Simulation summary

At the DFT-r2SCAN level, Au$_4$ZnBi (space group P4/mmm) shows a reflectance (450 nm) of 67 %, a reflectance (550 nm) of 73 %, a reflectance (633 nm) of 79 % and a reflectance (650 nm) of 80 %. Experiment gives SrP2O6 (amorphous) an optical gap of 6.8 eV (metaphosphate glass, thin sample, edge at 180 nm, VUV transmission edge). At the DFT-HSE06 level, SrP$_2$O$_6$ (space group P2$_1$/c) shows a calculated least direct gap of 7.54 eV and a calculated band gap with spin-orbit coupling of 7.52 eV. According to r²SCAN+U shifted to the HSE06 gap, Rb$_2$CrCl$_5$·H$_2$O (space group Pnma) has an onset of direct absorption at 1 per μm of 4.33 eV, a calculated onset above band gap of 0.08 eV, an onset of direct absorption at 10 per μm of 4.77 eV, a direct absorption at 589 nm of 0.00 per μm and an efficiency of an ideal solar cell 0.5 μm thick by direct absorption of 0.0 %. According to DFT-r2SCAN, Ca$_3$Y$_3$MnS$_8$ (space group R-3m) has a field gradient Vzz (Mn) of 0.20 ×10²¹ V/m², a field gradient's asymmetry (Mn) of 0.00, a quadrupole coupling size (Mn) of 1.58 MHz and a highest NQR line (Mn) of 0.475 MHz. According to DFT-r2SCAN, Sr5Si2N6 (space group C2/m) has an energy above hull of 21 meV/atom, a cohesive energy of 4.79 eV/atom and a density of 4.47 g/cm³. At the DFT-HSE06 level, Rb$_2$FeO$_4$ (space group Pnma) shows a sizes of the largest moments within atomic spheres (Fe) of 1.46 μB. According to DFT-r2SCAN, Na$_9$Sn$_4$ (space group P6$_3$/mmc) has an interband ε2 (3 eV) of 15 and an interband ε2 (5 eV) of 3.1. According to DFT-r2SCAN, Ca$_2$Pt$_4$CuSi$_3$ (space group P-4m2) has an interband ε2 (3 eV) of 8.1 and an interband ε2 (5 eV) of 6.1. At the DFT-r2SCAN level, Y2CoPt3Si4 (space group P-4m2) shows a formation energy of -1.1 eV/atom. At the r²SCAN+rVV10 level, Y$_2$OTe$_2$ (space group C2/m) shows an electron mass (along b) of 0.19 m_e, an electron mass (at 3° from c) of 0.29 m_e and an electron mass (at 3° from the normal to the bc plane) of 4.4 m_e. According to DFT-r2SCAN, Ca$_2$CuGeSi$_2$ (space group Fmmm) has an interband ε2 (0.5 eV) of 13, an interband ε2 (0.75 eV) of 15, an interband ε2 (1 eV) of 18, an interband ε2 (1.25 eV) of 9.3, an interband ε2 (1.5 eV) of 8.0 and an interband ε2 (2 eV) of 14. According to r²SCAN+U, SrCaCr(PO$_4$)$_2$ (space group P-1) has a Curie Weiss temperature of -488 K. According to DFT-r2SCAN, Sc$_5$Ru$_6$Si (space group Immm) has an elastic constant (C11) of 250 GPa, an elastic constant (C12) of 102 GPa, an elastic constant (C13) of 143 GPa, an elastic constant (C22) of 290 GPa, an elastic constant (C23) of 105 GPa and an elastic constant (C33) of 260 GPa. According to DFT-r2SCAN, LuGa$_3$ (space group Pm-3m) has a reflectance (450 nm) of 73 %, a reflectance (550 nm) of 70 %, a reflectance (633 nm) of 69 % and a reflectance (650 nm) of 69 %. At the DFT-r2SCAN level, Zr$_2$SnGeTe$_2$ (space group P-4m2) shows an elastic constant (C11) of 161 GPa, an elastic constant (C12) of 64.8 GPa, an elastic constant (C13) of 57.1 GPa, an elastic constant (C33) of 142 GPa, an elastic constant (C44) of 62.1 GPa and an elastic constant (C66) of 84.3 GPa. At the DFT-r2SCAN level, Zr$_4$C$_3$As (space group P6$_3$/mmc) shows a mean Bader charge (Zr) of 1.91 e, a mean Bader charge (C) of -2.08 e and a mean Bader charge (As) of -1.38 e.